Calculated properties

At the DFT-PBEsol level, the band of the rock of CH3 bonded to C (the highest in wavenumber of 5 such; 3 modes per cell) at the reacting site after the step O-H* + Hf(OiPr)4 → O-Hf(OiPr)3* + iPrOH on (101)-oriented alpha-cristobalite SiO2 with 4.9 Q3 Si-OH surface sites per nm² (A_cell = 1.6 nm²) (remark: not checked against measurements; another conformer than in r2SCAN+rVV10; the product may have lower forms; rough, from few k-points) shows an infrared intensity (per cell, summed over both in-plane directions) of 100 km/mol.
According to DFT-PBEsol, the band of the symmetric Ir-O stretch of O bonded to C and Ir (mixed with the C-C stretch of CH3 bonded to C; one mode per cell) at the reacting site after the step Si-H* + Ir(acac)3 → Si-Ir(acac)2* + Hacac on (2×1)-reconstructed Si(100) surface with each dimer atom capped by a single H (A_cell = 1.2 nm²) (remark: not checked against measurements; the product may have lower forms) has an infrared intensity (per cell, field normal to the surface) of 0.0 km/mol.
According to DFT-PBEsol, the band of the antisymmetric C-H stretch of CH3 bonded to Si (the higher in wavenumber of 2 such; 2 modes per cell) at the reacting site after the step SiMe3(NMe2) → SiMe3* + NMe2* on bare (0001) facet of β-phase Si3N4 (A_cell = 1.5 nm²) (remark: not checked against measurements; the product may have lower forms) has an infrared intensity (per cell, field normal to the surface) of 2.0 km/mol.